Simulation summary

crystal & symmetry & case & theory & remark & result \\
\hline
reaction CH3OH* + F* → CH3O* + HF* on the Rh(111) surface & - & - & harmonic transition-state theory on r2SCAN+rVV10//rev-vdW-DF2 & the same calculation in rev-vdW-DF2 missed its lab check on barriers; a lower minimum lies just before the saddle; the slab's lower magnetic state isn't used & log10 of the forward rate constant in s⁻¹ (200 °C, per site at unit coverages) 11.6; log10 of the forward rate constant in s⁻¹ (300 °C, per site at unit coverages) 11.9; log10 of the forward rate constant in s⁻¹ (400 °C, per site at unit coverages) 12.1 \\
gaseous FeI(CO)2 & - & name: dicarbonyliodoiron & binary-encounter-Bethe (BEB) theory on Hartree-Fock orbitals with an ωB97M-V threshold & not checked against measurements; Hartree-Fock's electronic state may differ from DFT's & total electron-impact ionization cross section at 70 eV 12.9 Å²; total electron-impact ionization cross section at 100 eV 12.6 Å²; total electron-impact ionization cross section at 200 eV 10.3 Å²; total electron-impact ionization cross section at 500 eV 6.33 Å²; total electron-impact ionization cross section at 1000 eV 3.93 Å² \\
the Σ13 (510)[001] symmetric tilt grain boundary in rock-salt MgO & - & - & DFT-r2SCAN & from thin grains and few k-points, so it can be tenths of an eV off & calculated band gap 4.10 eV \\
gamma-platinum dibismuthide & - & crystal structure from r2SCAN & DFT-r2SCAN & without dispersion, so weakly bound layers or chains may lie too far apart & product ρλ of resistivity and mean free path (constant mean free path, along a) 31.6 ×10⁻¹⁶ Ω m²; product ρλ of resistivity and mean free path (constant mean free path, along c) 25.4 ×10⁻¹⁶ Ω m²; product ρλ of resistivity and mean free path (constant mean free path, from the conductivity's mean over directions) 29.2 ×10⁻¹⁶ Ω m² \\
amorphous multicomponent oxide with In, Ga and Zn cations in a mole ratio of 3:1:1 & - & O atom (of a hydroxyl; neighbours Zn at 2.01 Å (which has 4 O), In at 2.13 Å (6 O), In at 2.63 Å (5 O); H at 0.973 Å; 0.97 Å from the defect) at interstitial H (charge -1; as a hydroxyl; nearest metals In at 2.5 Å, Zn at 2.7 Å, In at 2.7 Å, In at 2.8 Å and In at 3.1 Å) & r2SCAN ΔSCF & a learned potential made the glass; it may ionize in a larger cell; metals trap two of the electrons, and in HSE06 such forms are almost never as stable as charge +1; includes a lasting rearrangement of the glass; without the cell's charged background, about 0.2 eV higher per unit of positive charge & core-level O 1s binding-energy shift (relative to its element's mean in the defect-free film) 0.79 eV \\
CCC(C)O(ads) on Mo(110) & - & - & r2SCAN+rVV10//rev-vdW-DF2 & the same calculation in rev-vdW-DF2 missed its lab check & formation energy (against CH4(g), H2O(g) and H2(g)) 4.85 eV \\
pristine (010) facet of Pnma NiSi (smallest lattice constant b) & - & surface Si atom (bonded to 4 Ni, and to O of the adsorbate; 0.1 Å above the adsorbate-free surface's top heavy atom; one of 2 alike) beside reacted O2 (split into 2 × O (on Si)), 0.89 nm⁻² coverage & r2SCAN+rVV10 & the thin slab distorts; the surface is metastable, as it has a lower form; other products may be lower & shortest bond length Si-Ni 2.28 Å; longest bond length Si-Ni 2.38 Å; bond length Si-O (to the adsorbate) 1.70 Å \\
thermal ALD of RuAl on Al-terminated RuAl(100) using RuCl4, AlCl3 and H2 in sequence & - & doses: 10 Pa for 2 s then 100 Pa for 10 s then 100 Pa for 10 s, with 5 s purges & a mean-field microkinetic model on r2SCAN+rVV10//rev-vdW-DF2 (worse than guessing on published processes) & this model missed its lab check; growth from the precursor alone may be false; the precursor may be bound too weakly, as this method favours another spin; no growth of RuAl; that may be false, as this functional puts deposition too far uphill & net Al growth per cycle (100 °C) 0.00 atoms/nm²; net Ru growth per cycle (100 °C) 0.00 atoms/nm²; net Al growth per cycle (200 °C) 0.00 atoms/nm²; net Ru growth per cycle (200 °C) 0.00 atoms/nm² \\
transition state of the gas-phase reaction MoO2Br2 + SiH(NH2)3 → MoH(O)(OSi(NH2)3)Br2 & - & singlet path; second reactant: a molecular model of a hydride on nitride; surface modeled: silicon nitride & ωB97X-V & another of the model's groups binds in the highest saddle, which may lie too low & magnitude of the imaginary frequency 220 cm-1; Mo-N distance (additional bond between the two reactants) 2.58 Å; Mo-N Mayer bond order (additional bond between the two reactants) 0.23; Mo-Si distance (additional bond between the two reactants) 2.70 Å; Mo-Si Mayer bond order (additional bond between the two reactants) 0.30; total Hirshfeld charge on the first reactant's atoms -0.25 e \\
C54 titanium disilicide & - & V_Si-mediated B_Si diffusion, path: the lowest for long-range travel along one line & DFT-PBEsol & a rival form or path lies close; not checked against measurements & migration barrier at a hydrostatic volume change of -1.5% 0.750 eV; migration barrier at a hydrostatic volume change of +1.5% 0.764 eV; migration barrier at -2% biaxial strain in the (001) plane 0.744 eV; migration barrier at +2% biaxial strain in the (001) plane 0.765 eV; migration barrier at -1% strain under uniaxial stress along [100] 0.777 eV; migration barrier at +1% strain under uniaxial stress along [100] 0.755 eV \\
rupture of the Si–N linkage of SiF3-NHSiH3, a molecular model of silicon nitride, by HF together with H3PO4 in aqueous medium & - & 3 additional explicit water molecules, 1 M preassociated etchant, associative pathway & PBE0-D3(BJ)/SMD//B3LYP-D4 & this method missed its lab check & Gibbs energy of the reactant complex relative to the separated reactants (25 °C) 25.4 kJ/mol; Gibbs energy of the first transition state relative to the separated reactants (Si-F forms and H transfer, 25 °C) 31.6 kJ/mol; Gibbs energy of the first intermediate relative to the separated reactants (adduct, 25 °C) 2.7 kJ/mol; Gibbs energy of the second transition state relative to the separated reactants (H transfer, 25 °C) 1.9 kJ/mol; Gibbs energy of the second intermediate relative to the separated reactants (adduct, 25 °C) -14.0 kJ/mol; Gibbs energy of the third transition state relative to the separated reactants (Si-O forms, 25 °C) -7.8 kJ/mol \\
gallium aluminum nitride (GaAl7N8) & No. 8 & interstitial oxygen atom, ordered alloy, chemical potentials referenced to the elemental phases & r2SCAN with HSE06 band edges & a lower state may be missing; not checked against measurements & formation energy with Fermi level in mid gap 1.32 eV; most stable charge with Fermi level in mid gap 0.00 e \\